First-principles data

AlH2(dmap) adsorbed on Cu(111) (dmap: 1-dimethylamino-2-propoxide) was studied in rev-vdW-DF2 (remark: some starts fell apart, so it may be short-lived), where its shortest interfacial Al–Cu bond, adsorbate Al to surface Cu equals 2.45 Å, its shortest interfacial H–Cu bond, adsorbate H to surface Cu equals 1.60 Å, its largest C-C bond length inside the adsorbate equals 1.54 Å, its adsorbate Al–O bond length equals 1.75 Å, its adsorbate C–O bond length equals 1.41 Å and its adsorbate Al–N bond length equals 2.08 Å.